Simulation summary

r2SCAN predicts that the neutral V_{Ir} defect in ZnIr3Y2 [R-3m] (24-atom cell, μi = μi(pure element)) has a formation enthalpy of 2.2 eV.